According to r²SCAN with a full core hole, an O atom (neighbours Zn at 1.85 Å (which has 3 O), Ga at 1.88 Å (4 O), Zn at 2.00 Å (4 O), Zn at 2.09 Å (4 O)) in underdense amorphous InGaZnO₄ of density 5.24 g/cm³ (defect-free, quenched sample 5, rearranged to a lower-energy structure, broadened by 1 eV, energy axis aligned to the experimental ZnO peak) (remark: such values missed their lab check; a learned potential made the glass) has a X-ray absorption onset E_onset at the O K edge (0.25 Mb criterion) of 532.78 eV, an absorption-weighted mean photon energy ⟨E⟩ at the O K edge from 528 to 548 eV of 539.02 eV, an oxygen K-edge absorption peak energy (1st of 2 peaks) of 536.2 eV and a photon energy of O K-edge absorption peak 2 of 2 of 547.2 eV.

At the r²SCAN with half a core hole level, an O atom (of a hydroxyl; neighbours Zn at 2.03 Å (which has 4 O), In at 2.15 Å (6 O), In at 2.29 Å (6 O); H at 1.011 Å; 1.01 Å from the defect) at interstitial H (charge +1; as a hydroxyl; nearest metals In at 2.6 Å, Zn at 2.7 Å, In at 2.7 Å, Ga at 2.7 Å and In at 3.0 Å) in amorphous In-Ga-Zn-O (In:Ga:Zn = 2:1:2) (broadening of 1 eV, energy axis shifted so the ZnO peak matches experiment) (remark: such values missed their lab check; a learned potential made the glass) shows a X-ray absorption onset E_onset at the O K edge (0.25 Mb criterion) of 533.70 eV, an absorption-weighted mean photon energy ⟨E⟩ at the O K edge from 528 to 548 eV of 540.03 eV, an oxygen K-edge absorption peak energy (1st of 2 peaks) of 535.6 eV and a photon energy of O K-edge absorption peak 2 of 2 of 541.1 eV.

According to LAK with a full core hole on r²SCAN geometries, an O atom (neighbours Ga at 1.79 Å (which has 4 O), In at 2.00 Å (4 O); 2.5 Å from the defect) at an O vacancy (charge +2; the missing O was bonded to 4 Ga; nearest metals Ga at 2.2 Å, Ga at 2.3 Å, Ga at 3.1 Å, Ga at 3.1 Å and Ga at 3.1 Å) in amorphous In-Ga oxide (In:Ga = 1:5) (1 eV broadening, energy scale calibrated to ZnO's measured peak) (remark: such values missed their lab check; a learned potential made the glass; includes a lasting rearrangement of the glass) has a X-ray absorption onset E_onset at the O K edge (0.25 Mb criterion) of 529.85 eV, an absorption-weighted mean photon energy ⟨E⟩ at the O K edge from 528 to 548 eV of 537.95 eV, an oxygen K-edge absorption peak energy (1st of 4 peaks) of 530.4 eV, a photon energy of O K-edge absorption peak 2 of 4 of 532.7 eV, an O K-edge absorption peak energy (3rd of 4 peaks) of 535.3 eV and an oxygen K-edge absorption peak energy (4th of 4 peaks) of 539.2 eV.

At the LAK with a full core hole on r²SCAN geometries level, an O atom (neighbours Zn at 1.94 Å (which has 4 O), In at 2.11 Å (6 O), In at 2.15 Å (5 O)) in amorphous In-Zn oxide (In:Zn = 2:1) (defect-free, quenched sample 3, 1 eV broadening, energy scale calibrated to ZnO's measured peak) (remark: such values missed their lab check; a learned potential made the glass) shows a X-ray absorption onset E_onset at the O K edge (0.25 Mb criterion) of 531.01 eV, an absorption-weighted mean photon energy ⟨E⟩ at the O K edge from 528 to 548 eV of 538.17 eV, an oxygen K-edge absorption peak energy (1st of 2 peaks) of 533.4 eV and a photon energy of O K-edge absorption peak 2 of 2 of 537.9 eV.

According to r²SCAN with a full core hole, an O atom (neighbours Ga at 1.88 Å (which has 6 O), In at 2.19 Å (6 O), In at 2.20 Å (6 O)) in amorphous In-Ga-Zn-O (In:Ga:Zn = 3:2:1) (quenched, defect-free, sample ID 5, 1 eV broadening applied, energy calibrant: measured ZnO peak) (remark: such values missed their lab check; a learned potential made the glass) has a X-ray absorption onset E_onset at the O K edge (0.25 Mb criterion) of 531.68 eV, an absorption-weighted mean photon energy ⟨E⟩ at the O K edge from 528 to 548 eV of 538.34 eV, an oxygen K-edge absorption peak energy (1st of 2 peaks) of 533.7 eV and a photon energy of O K-edge absorption peak 2 of 2 of 536.5 eV.

At the r²SCAN with a full core hole level, an O atom (of a hydroxyl; neighbours In at 2.22 Å (which has 6 O), In at 2.26 Å (6 O), Zn at 2.29 Å (5 O); H at 0.973 Å; 0.97 Å from the defect) at interstitial H (charge +1; as a hydroxyl; nearest metals Zn at 2.3 Å, Zn at 2.5 Å, In at 2.7 Å, In at 2.7 Å and In at 2.7 Å) in amorphous In-Zn oxide (In:Zn = 1:2) (1 eV broadening, energy scale calibrated to ZnO's measured peak) (remark: such values missed their lab check; a learned potential made the glass) shows a X-ray absorption onset E_onset at the O K edge (0.25 Mb criterion) of 533.13 eV, an absorption-weighted mean photon energy ⟨E⟩ at the O K edge from 528 to 548 eV of 539.25 eV, an oxygen K-edge absorption peak energy (1st of 3 peaks) of 535.5 eV, a photon energy of O K-edge absorption peak 2 of 3 of 539.1 eV and an O K-edge absorption peak energy (3rd of 3 peaks) of 544.4 eV.

According to r²SCAN with half a core hole, the mean spectrum of 8 random O atoms in amorphous Ga-Zn mixed oxide with a molar Ga-to-Zn ratio of 1:1 (quenched, defect-free, sample ID 8, 1 eV broadening applied, energy calibrant: measured ZnO peak) (remark: such values missed their lab check; a learned potential made the glass) has a X-ray absorption onset E_onset at the O K edge (0.25 Mb criterion) of 532.51 eV, an absorption-weighted mean photon energy ⟨E⟩ at the O K edge from 528 to 548 eV of 538.91 eV and an energy of the sole O K-edge XANES peak of 535.2 eV.

At the r²SCAN with half a core hole level, an O atom (of a hydroxyl; neighbours In at 2.23 Å (which has 6 O), In at 2.26 Å (5 O); H at 0.971 Å; 0.97 Å from the defect) at interstitial H (charge +1; as a hydroxyl; nearest metals In at 2.6 Å, In at 2.6 Å, In at 2.8 Å, Ga at 2.8 Å and Ga at 3.0 Å) in amorphous In-Ga mixed oxide with a molar In-to-Ga ratio of 2:1 (broadening of 1 eV, energy axis shifted so the ZnO peak matches experiment) (remark: such values missed their lab check; a learned potential made the glass) shows a X-ray absorption onset E_onset at the O K edge (0.25 Mb criterion) of 532.58 eV, an absorption-weighted mean photon energy ⟨E⟩ at the O K edge from 528 to 548 eV of 539.40 eV, an oxygen K-edge absorption peak energy (1st of 3 peaks) of 534.5 eV, a photon energy of O K-edge absorption peak 2 of 3 of 538.7 eV and an O K-edge absorption peak energy (3rd of 3 peaks) of 545.9 eV.

According to LAK with a full core hole on r²SCAN geometries, an O atom (neighbours In at 2.11 Å (which has 5 O), In at 2.17 Å (5 O), In at 2.20 Å (5 O)) in amorphous In-Ga-Zn-O (In:Ga:Zn = 5:1:6) (quenched, defect-free, sample ID 6, 1 eV broadening applied, energy calibrant: measured ZnO peak) (remark: such values missed their lab check; a learned potential made the glass) has a X-ray absorption onset E_onset at the O K edge (0.25 Mb criterion) of 531.14 eV, an absorption-weighted mean photon energy ⟨E⟩ at the O K edge from 528 to 548 eV of 538.18 eV, an oxygen K-edge absorption peak energy (1st of 3 peaks) of 532.7 eV, a photon energy of O K-edge absorption peak 2 of 3 of 537.0 eV and an O K-edge absorption peak energy (3rd of 3 peaks) of 544.2 eV.

At the LAK with a full core hole on r²SCAN geometries level, an O atom (neighbours Ga at 1.84 Å (which has 4 O), Zn at 1.88 Å (4 O), Zn at 1.91 Å (4 O)) in amorphous Ga-Zn mixed oxide with a molar Ga-to-Zn ratio of 1:5 (quenched, defect-free, sample ID 4, 1 eV broadening applied, energy calibrant: measured ZnO peak) (remark: such values missed their lab check; a learned potential made the glass) shows a X-ray absorption onset E_onset at the O K edge (0.25 Mb criterion) of 532.09 eV, an absorption-weighted mean photon energy ⟨E⟩ at the O K edge from 528 to 548 eV of 538.62 eV and an energy of the sole O K-edge XANES peak of 536.6 eV.

At the LAK with a full core hole on r²SCAN geometries level, an O atom (neighbours Ga at 1.76 Å (which has 4 O), Ga at 1.78 Å (4 O)) in Ga₂O₃ with an amorphous structure (quenched, defect-free, sample ID 5, 1 eV broadening applied, energy calibrant: measured ZnO peak) (remark: such values missed their lab check; a learned potential made the glass) shows a X-ray absorption onset E_onset at the O K edge (0.25 Mb criterion) of 531.61 eV, an absorption-weighted mean photon energy ⟨E⟩ at the O K edge from 528 to 548 eV of 538.30 eV, an oxygen K-edge absorption peak energy (1st of 2 peaks) of 534.4 eV and a photon energy of O K-edge absorption peak 2 of 2 of 541.8 eV.

At the LAK with a full core hole on r²SCAN geometries level, an O atom (neighbours Ga at 1.88 Å (which has 3 O), In at 2.07 Å (5 O), In at 2.10 Å (6 O); 2.94 Å from the defect) at an O vacancy (charge 0; the missing O was bonded to 2 In, 1 Ga and 1 Zn; nearest metals Ga at 1.4 Å, In at 2.0 Å, In at 2.2 Å, Zn at 2.6 Å and Ga at 3.2 Å) in amorphous In-Ga-Zn oxide (In:Ga:Zn = 3:1:1) (1 eV broadening, energy scale calibrated to ZnO's measured peak) (remark: such values missed their lab check; a learned potential made the glass; it may ionize in a larger cell) shows a X-ray absorption onset E_onset at the O K edge (0.25 Mb criterion) of 531.38 eV, an absorption-weighted mean photon energy ⟨E⟩ at the O K edge from 528 to 548 eV of 538.68 eV, an oxygen K-edge absorption peak energy (1st of 2 peaks) of 532.9 eV and a photon energy of O K-edge absorption peak 2 of 2 of 538.3 eV.